Simulation summary

[HSE06 on r²SCAN geometries] low-density a-InGaZnO4 model with ρ = 4.75 g·cm⁻³, In atom (neighbours O at 2.06, 2.12, 2.14 and 2.16 Å; nearest metal Zn at 2.89 Å; 1.74 Å from the defect) with the most spin in its sphere at an O vacancy (charge +1; the missing O was bonded to 1 In, 1 Ga and 1 Zn; nearest metals In at 1.7 Å, Zn at 1.9 Å, Ga at 2.7 Å, Zn at 2.9 Å and Zn at 3.6 Å) (remark: not checked against measurements; a learned potential made the glass; this method's Ga and In couplings were 30 to 70% too small in two measured radicals; the isotropic part lacks core polarization; this form is never the stable one in HSE06): A_iso(¹¹⁵In) = 2356 MHz, smallest-magnitude principal value of the ¹¹⁵In hyperfine tensor = 2269 MHz, ¹¹⁵In HFCC (intermediate-magnitude principal component) = 2276 MHz, largest-magnitude eigenvalue of the In-115 hyperfine matrix = 2524 MHz